DFT results

formula; symmetry; case; theory; remark; result; experimental value
ZnBe3Se4; P-43m; P on Se's site; the study of a defect (r2SCAN, against HSE06's band edges, with one trapped carrier's self-interaction removed); -; ΔH_f of the defect at E_F = E_VBM + E_g/2 in its most favorable growth limit 0.23 eV; -
LaBi3Te6 (001); P21/m, monoclinic; -; r²SCAN; -; E_surf 0.21 J m⁻²; -
PbMg3Zn12Te16; I-4m2; (001) surface; r²SCAN; -; E_surf 0.38 J m⁻²; -
Ti4N (110); Cmmm, orthorhombic; slab: large; r²SCAN; -; "Cl adsorption energy (r2SCAN) -3.02 eV; r²SCAN adsorption energy of OH -2.90 eV; r2SCAN adsorption energy of Cl relative to that of OH -0.118 eV"; -
CaIn2O4; Pnma, orthorhombic; -; r²SCAN; -; "ρ 6.30 g/cm3; energy above the lowest-energy combination of other phases -23 meV/atom; E_coh 4.87 eV per atom"; -
Co14Al; P42/mnm, tetragonal; helium interstitial (He_i); r²SCAN; -; "interstitial helium binding energy -4.18 eV; relaxation volume of one He interstitial 9.0 Å^3; change in total magnetization of the cell upon insertion of one He atom 0.17 μ_B"; -
La11LuGa20O48; F222; -; HSE06; -; "calculated smallest direct gap 4.82 eV; calculated E_gap with SO coupling 4.81 eV; ρ 6.39 g/cm3; energy above the lowest-energy combination of other phases 2 meV/atom"; -
Ta4Nb4Ru (631); I4/mmm, tetragonal; -; r²SCAN; -; work function 3.83 eV; -
Zn16Se15Br (010); Cm, monoclinic; -; r²SCAN; -; E_vac − E_VBM 5.53 eV; -
HoRuGa3; Pm-3m, cubic; -; GGA-PBEsol; 4f moments left out; net spin moment 0.00 Bohr magnetons per atom; -
chalcopyrite TlCuS2; -; -; HSE06 with spin-orbit coupling; -; "E_g,dir − E_g (HSE06+SOC) 0.00 eV; HSE06 band gap reduction due to spin-orbit coupling -0.01 eV"; -
α-AlF3; R-3c; no spin; r²SCAN; -; "ρ 3.25 g/cm3; E_coh 5.43 eV per atom"; AlF3 (R-3c): density = 3.2 g/cm³, cohesive energy = 2067.5 kJ/mol, or 5.3571 eV per atom (298 K, standard enthalpy of atomisation)